Simulation summary

Compound & Symmetry & Method & Result \\
\hline
LiTl$_{3}$Zr$_{2}$S$_{6}$ & C2/m, no. 12 & r2SCAN meta-GGA & mean atoms-in-molecules (AIM) basin volume for Li 4.0 Å3; mean atoms-in-molecules (AIM) basin volume for Tl 27.8 Å3; mean atoms-in-molecules (AIM) basin volume for Zr 12.6 Å3; mean atoms-in-molecules (AIM) basin volume for S 28.2 Å3 \\
WCrCoIr & Pmmm, no. 47 & r2SCAN meta-GGA & mean atoms-in-molecules (AIM) basin volume for W 14.0 Å3; mean atoms-in-molecules (AIM) basin volume for Cr 9.6 Å3; mean atoms-in-molecules (AIM) basin volume for Co 11.2 Å3; mean atoms-in-molecules (AIM) basin volume for Ir 17.8 Å3 \\